## trigonal HfSnS2Te2 (P-3m1)
HSE12s results
remark: doubtful
average DOS within approximately ±0.4 eV of the Fermi level: 0.141 states/eV per atom

## tetragonal WPd12Sn3 intermetallic (P4/mmm), neutral tungsten on the tin site (W_Sn) (site 2 of 2), supercell size: 32 atoms
HSE06 results
average DOS within approximately ±0.4 eV of the Fermi level: 0.554 states/eV per atom

## tetragonal iron oxide Fe3O4 (I4_1/amd), bismuth substitutional on iron (Bi_Fe) (4-fold site), substitution level 1/12
AM05+U results
average DOS within approximately ±0.4 eV of the Fermi level: 0.210 states/eV per atom
spin polarization ratio near the Fermi energy: -95.47 %
total magnetization of the cell: 51 Bohr magnetons
maximum spin magnetic moment on a single atom: 4.335 Bohr magnetons

## tetragonal silver copper thallium chloride AgCuTl2Cl6 (I4/mmm), neutral thallium on the chlorine site (Tl_Cl) (site 1 of 2), supercell size: 30 atoms
r2SCAN+SOC results
average DOS within approximately ±0.4 eV of the Fermi level: 0.278 states/eV per atom

## C14 Laves phase TaCo2, hafnium substitutional on cobalt (Hf_Co) (site 1 of 2), substitution level 1/24
r2SCAN results
average DOS within approximately ±0.4 eV of the Fermi level: 1.198 states/eV per atom
spin polarization ratio near the Fermi energy: -17.50 %
maximum spin magnetic moment on a single atom: 1.738 Bohr magnetons

## ZrRu (Cmcm)
r2SCAN results
average DOS within approximately ±0.4 eV of the Fermi level: 0.554 states/eV per atom

## Nb3GaC (Cmcm)
PBEsol results
average DOS within approximately ±0.4 eV of the Fermi level: 0.449 states/eV per atom

## monoclinic IrSn4 intermetallic (C2/m), neutral missing tin atom (v_Sn), supercell size: 30 atoms
vdW-DF-cx results
average DOS within approximately ±0.4 eV of the Fermi level: 0.429 states/eV per atom